DFT results

Task: estimate the r2SCAN ΔSCF result for the lithium-vacancy pair (Li_Zn–V_Zn) in zinc-blende ZnSe (charge -1, atom: Li with 4 Se at 2.44 to 3.13 Å, part of the defect) (remark: such values missed their lab check, which had only other elements).
Answer: Li 1s binding energy minus that of lithium substituting for zinc in charge state -1 0.88 eV, initial-state contribution to the Li 1s core-level shift relative to substitutional Li on the Zn site in charge state -1 0.72 eV and Li 1s XPS shift due to final-state effects (referenced to lithium substituting for zinc in the -1 charge state) 0.16 eV